The reaction HF(g) → HF(surface, split or whole) on hydroxylated monoclinic HfO2(001), with 7.6 bridging OH per nm², after adsorbing 5.7 HF per nm² (1.05 nm² cell) was studied in RPBE//r2SCAN+rVV10 (remark: not checked against measurements; a rebuilt layer, which a real surface needn't reach), where its coverage-averaged reaction energy, 0 → this coverage equals -0.80 eV and its avg. reaction energy, initial coverage 3.8 nm⁻², final coverage as stated equals -0.59 eV.